When the reaction [CH3O3S]* + MoCl5 → Cl* + [CH3O3S]MoCl4 at a full inhibitor layer of methanesulfonic acid (bound by MeSO3H + OH* → CH3SO3* + H2O; 3.6 per nm²), less one molecule per cell, on amorphous Al2O3 surface with an OH density of 7.2 nm⁻² (surface cell area 1.11 nm², p = 10 Pa) is calculated with transition-state theory on rev-vdW-DF2//r2SCAN+rVV10 (remark: not checked against measurements; from a constrained structure, not a true saddle; one patch of a glass that a learned potential made; the slab has a lower form; with estimated vibrations), the log10(k/s⁻¹) from the adsorbed state at 400 °C is 6.1. We ran transition-state theory on rev-vdW-DF2//r2SCAN+rVV10 on the reaction RuO4 → RuO4* (in which the surface's Si-N bond parts) at a full inhibitor layer of 1,2,4-triazole (bound by triazole + NH2* → C2H2N3* + NH3; 3.4 per nm²), less one molecule per cell, on amorphous Si3N4 with 4.3×10¹⁴ cm⁻² NH2 and 4.3×10¹⁴ cm⁻² NH (surface cell area 1.16 nm², p = 10 Pa) (remark: not checked against measurements; from a constrained structure, not a true saddle; its edge-sharing tetrahedra may be unusually reactive; one patch of a glass that a learned potential made; the slab has a lower form; with estimated vibrations) and found that its log10(k/s⁻¹) from the adsorbed state at 250 °C is -21.3. We ran transition-state theory on HSE06-D3(BJ)//r2SCAN+rVV10 on the reaction OH* + APTES → C9H22NO3Si* + H2O (APTES = (3-aminopropyl)triethoxysilane) on amorphous SiO2 surface with an OH density of 4.1 nm⁻² (surface cell area 1.45 nm², p = 10 Pa) (remark: r2SCAN+rVV10 missed its lab check on sticking probabilities; a lower path may exist; one patch of a glass that a learned potential made; the slab has a lower form; with estimated vibrations) and found that its log10(k/s⁻¹) from the adsorbed state at 250 °C is -4.0. When the reaction [C6H6N]* + Hf(OtBu)4 → OtBu* + [C6H6N]Hf(OtBu)3 (Hf(OtBu)4 = tetrakis(tert-butoxo)hafnium) at a full inhibitor layer of aniline (bound by aniline + OH* → C6H6N* + H2O; 4.2 per nm²), less one molecule per cell, on amorphous HfO2 surface with an OH density of 6.7 nm⁻² (surface cell area 1.19 nm², p = 10 Pa) is calculated with transition-state theory on optB88-vdW//r2SCAN+rVV10 (remark: not checked against measurements; an unconfirmed saddle; crowded by its periodic images; one patch of a glass that a learned potential made; with estimated vibrations), the log10(k/s⁻¹) from the adsorbed state at 250 °C is -7.0. We ran transition-state theory on optB88-vdW//r2SCAN+rVV10 on the reaction Mo(NMe2)4 → Mo(NMe2)3* + NMe2* (Mo(NMe2)4 = tetrakis(dimethylamido)molybdenum) at a full inhibitor layer of bis(dimethylamino)dimethylsilane (bound by SiMe2(NMe2)2 → SiC6H17N2* + ½ H2; 2.0 per nm²) on Mo(110) (clean surface) (surface cell area 1.54 nm², p = 10 Pa) (remark: not checked against measurements; an unconfirmed saddle; its electronic state is in doubt; the inhibitors move aside, over an unknown barrier; with estimated vibrations) and found that its log10(k/s⁻¹) from the adsorbed state at 250 °C is -9.2. We ran transition-state theory on rev-vdW-DF2//r2SCAN+rVV10 on the reaction [C4H7O2]* + HfCp(NMe2)3 → NMe2* + [C4H7O2]Hf(C5H5)(NMe2)2* (HfCp(NMe2)3 = (cyclopentadienyl)tris(dimethylamido)hafnium) at a full inhibitor layer of butanoic acid (bound by nPrCOOH → C4H7O2* + ½ H2; 6.3 per nm²) on Ru(0001) (clean surface) (surface cell area 1.57 nm², p = 10 Pa) (remark: not checked against measurements; a surface atom is drawn up, over an unknown barrier; from a constrained structure, not a true saddle; its electronic state is in doubt; with estimated vibrations) and found that its log10(k/s⁻¹) from the adsorbed state at 250 °C is -109.8. We ran transition-state theory on rev-vdW-DF2//r2SCAN+rVV10 on the reaction EtOH → OEt* + H* (by O-H scission; EtOH = ethanol) on amorphous TiO2 surface with an OH density of 4.1 nm⁻² (surface cell area 1.46 nm², p = 10 Pa) (remark: this method missed its lab check on sticking probabilities; one patch of a glass that a learned potential made; the saddle may be that of another motion; with estimated vibrations) and found that its log10(k/s⁻¹) from the adsorbed state at 250 °C is 9.2. When the reaction Si-H* + aniline → Si-NHPh* + H2 on (2×1)-reconstructed Si(100) with each dimer capped by one NH2 and one H (NH2 groups all on the same side of the row) (surface cell area 1.18 nm², p = 10 Pa) is calculated with transition-state theory on ωB97M-V//r2SCAN+rVV10 (remark: r2SCAN+rVV10 missed its lab check on sticking probabilities; with estimated vibrations), the log10(k/s⁻¹) from the adsorbed state at 250 °C is -7.5. We ran transition-state theory on optB88-vdW//r2SCAN+rVV10 on the reaction ethanedithiol → HS* + C2H4* + HS* (in which further bonds part too; ethanedithiol = 1,2-ethanedithiol) on Cu(111) (clean surface) (surface cell area 0.88 nm², p = 10 Pa) (remark: r2SCAN+rVV10 missed its lab check on sticking probabilities; with estimated vibrations) and found that its log10(k/s⁻¹) from the adsorbed state at 250 °C is 7.9. When the reaction [C4H9O3P]H* + Mo(NtBu)2(NMe2)2 → [C4H9O3P]Mo(NtBu)2(NMe2)* + HNMe2 (Mo(NtBu)2(NMe2)2 = bis(tert-butylimido)bis(dimethylamido)molybdenum) at a full inhibitor layer of butylphosphonic acid (bound by BuPO3H2 → PC4H10O3* + ½ H2; 5.6 per nm²) on bare TiN(100) (1.78 nm² cell, gas at 10 Pa) is calculated with transition-state theory on optB88-vdW//r2SCAN+rVV10 (remark: not checked against measurements; from a constrained structure, not a true saddle; its electronic state is in doubt; with estimated vibrations), the log10(k/s⁻¹) from the adsorbed state at 250 °C is -81.2. When the reaction HfCp(OMe)3 → Hf(C5H5)(OMe)2* + OMe* (HfCp(OMe)3 = (cyclopentadienyl)trimethoxohafnium) at a full inhibitor layer of acetylacetone (enol) (bound by Hacac → C5H7O2* + ½ H2; 2.7 per nm²) on W(110) (clean surface) (surface cell area 1.48 nm², p = 10 Pa) is calculated with transition-state theory on optB88-vdW//r2SCAN+rVV10 (remark: not checked against measurements; with estimated vibrations), the log10(k/s⁻¹) from the adsorbed state at 250 °C is -15.9. We ran transition-state theory on ωB97M-V//r2SCAN+rVV10 on the reaction Ge-H* + HfCl4 → Ge-Cl* + HfHCl3 on H-terminated Si0.5Ge0.5(100)-(2×1) (one H per dimer atom) (surface cell area 1.22 nm², p = 10 Pa) (remark: r2SCAN+rVV10 missed its lab check on sticking probabilities; one random arrangement of the alloy; with estimated vibrations) and found that its log10(k/s⁻¹) from the adsorbed state at 250 °C is -0.7. When the reaction MoCl5 → MoCl4* + Cl* at a full inhibitor layer of (dimethylamino)trimethylsilane (bound by SiMe3(NMe2) + H* → SiC3H9* + C2H7N; 3.0 per nm²), less one molecule per cell, on m-ZrO2(-111) hydroxylated with 4.5 bridging OH nm⁻² (surface cell area 1.33 nm², p = 10 Pa) is calculated with transition-state theory on optB88-vdW//r2SCAN+rVV10 (remark: not checked against measurements; with estimated vibrations), the log10(k/s⁻¹) from the adsorbed state at 400 °C is 9.3.